Computed values

With DFT-PBEsol, we obtain for a Ca-on-K substitution (site 1 of 2) in Cs₃RbK₂Sb₂ in No. 156 (1 of 8 replaced) an energy of substitution of -0.08 eV. Calculations on Cd substituting for Au in Y4AuCu2Zn in R-3m (1 in 4) with hybrid DFT (HSE06) (remark: doubtful: it includes the strain energy of another functional's geometry) yield an energy of substitution of 1.22 eV. Calculations on a F-on-O substitution (site 4 of 6) in ZrW₂O₈ in No. 31 (1 of 32 replaced) with hybrid DFT (HSE06) yield an energy of substitution of -0.16 eV. Calculations on Lu substituting for Ca in Ca2Bi2Se5 in P-3m1 (1 in 8) with PBEsol+D3(BJ) (remark: doubtful: it includes the strain energy of another functional's geometry) yield an energy of substitution of 0.96 eV. Calculations on Ca substituting for La in LaScZn2 in P4/mmm (1 in 8) with hybrid DFT (HSE06) (remark: doubtful: it includes the strain energy of another functional's geometry) yield an energy of substitution of 0.20 eV. Calculations on an As-on-Al substitution (next to 3 C) in Al₆C₃N₂ in No. 166 (1 of 18 replaced) with DFT (r2SCAN) yield an energy of substitution of 3.98 eV. With BEEF-vdW, we obtain for In substituting for Ga in MgHfRhGa in F-43m (1 in 8) an energy of substitution of 0.76 eV. With hybrid DFT (HSE06), we obtain for a Si-on-Ga substitution in Sc₂ZrGa₂ in No. 127 (1 of 12 replaced) an energy of substitution of -0.47 eV. Calculations on a Hf-on-Cu substitution in chalcopyrite CuGaSe₂ (1 of 8 replaced) with vdW-DF-C09 (remark: doubtful: it includes the strain energy of another functional's geometry) yield an energy of substitution of 1.26 eV. Calculations on a Cd-on-In substitution (site 2 of 2) in ScIn₂GaN₄ in No. 160 (1 of 8 replaced) with hybrid DFT (HSE06) (remark: doubtful: it includes the strain energy of another functional's geometry) yield an energy of substitution of 2.17 eV. Calculations on an Y-on-Nb substitution in A15 Nb₃Pt in No. 223 (1 of 24 replaced) with DFT (r2SCAN) yield an energy of substitution of 0.66 eV. With DFT-PBEsol, we obtain for an In-on-Au substitution in L12 AuCu₃ (1 of 8 replaced) (remark: doubtful) an energy of substitution of 0.38 eV. Calculations on a Ca-on-In substitution in L12 Pt₃In in No. 221 (1 of 8 replaced) with MACE-MPA-0 (machine-learned potential) yield an energy of substitution of -0.70 eV. Calculations on Ta substituting for Zr in Zr2IrNi3Si4 in P-4m2 (1 in 8) with DFT (r2SCAN) yield an energy of substitution of 2.03 eV. Calculations on Ga substituting for Ni in Ba3NiO4 in R-3c (1 in 4) with DFT-PBEsol yield an energy of substitution of -1.45 eV. With DFT (r2SCAN), we obtain for a S-on-Se substitution (next to 4 Rh) in MnRh₅Se₈ in No. 119 (1 of 16 replaced) (remark: doubtful) an energy of substitution of -0.12 eV.